Simulation summary

When the NH3 adsorbate on Ir(211) is calculated with detailed balance with unit sticking on r2SCAN+rVV10//rev-vdW-DF2 (remark: the same calculation in rev-vdW-DF2 missed its lab check on binding energies), the log10 of the rate constant for desorption in s⁻¹ at 200 °C is -0.8, the log10 of the rate constant for desorption in s⁻¹ at 300 °C is 2.0 and the log10 of the rate constant for desorption in s⁻¹ at 400 °C is 3.9.
We ran detailed balance with unit sticking on r2SCAN+rVV10//rev-vdW-DF2 on adsorbed CH3NCH2 on the Mo–Si-terminated t-MoSi2(110) surface (t = tetragonal) (remark: the same calculation in rev-vdW-DF2 missed its lab check on binding energies) and found that its log10 of the rate constant for desorption in s⁻¹ at 200 °C is -6.2, its log10 of the rate constant for desorption in s⁻¹ at 300 °C is -1.9 and its log10 of the rate constant for desorption in s⁻¹ at 400 °C is 1.0.
When the CHCOH adsorbate on Ru(0001) is calculated with detailed balance with unit sticking on optB88-vdW//rev-vdW-DF2 (remark: the same calculation in rev-vdW-DF2 missed its lab check on binding energies), the log10 of the rate constant for desorption in s⁻¹ at 200 °C is -18.6, the log10 of the rate constant for desorption in s⁻¹ at 300 °C is -12.3 and the log10 of the rate constant for desorption in s⁻¹ at 400 °C is -7.8.
We ran detailed balance with unit sticking on rev-vdW-DF2 on the CH3CCH adsorbate on Mo(111) (remark: this method missed its lab check on binding energies) and found that its log10 of the rate constant for desorption in s⁻¹ at 200 °C is -16.4, its log10 of the rate constant for desorption in s⁻¹ at 300 °C is -10.5 and its log10 of the rate constant for desorption in s⁻¹ at 400 °C is -6.3.
We ran detailed balance with unit sticking on rev-vdW-DF2 on Rh(EtCp)(cod) adsorbed on Rh(211) (cod: 1,5-cyclooctadiene) (remark: this method missed its lab check on binding energies; some starts fell apart, so it may be short-lived) and found that its log10 of the rate constant for desorption in s⁻¹ at 200 °C is -16.5, its log10 of the rate constant for desorption in s⁻¹ at 300 °C is -10.3 and its log10 of the rate constant for desorption in s⁻¹ at 400 °C is -6.0.
We ran detailed balance with unit sticking on RPBE//rev-vdW-DF2 on I2/CoSi2(111) (Si-terminated) (remark: the same calculation in rev-vdW-DF2 missed its lab check on binding energies; some starts fell apart, so it may be short-lived) and found that its log10 of the rate constant for desorption in s⁻¹ at 200 °C is 10.2, its log10 of the rate constant for desorption in s⁻¹ at 300 °C is 11.0 and its log10 of the rate constant for desorption in s⁻¹ at 400 °C is 11.6.
When CH2CCHCCH(ads) on the mixed Ni–Si termination of NiSi(010) (unit cell edges b < a < c) is calculated with detailed balance with unit sticking on r2SCAN+rVV10//rev-vdW-DF2 (remark: the same calculation in rev-vdW-DF2 missed its lab check on binding energies), the log10 of the rate constant for desorption in s⁻¹ at 200 °C is -32.2, the log10 of the rate constant for desorption in s⁻¹ at 300 °C is -22.9 and the log10 of the rate constant for desorption in s⁻¹ at 400 °C is -16.4.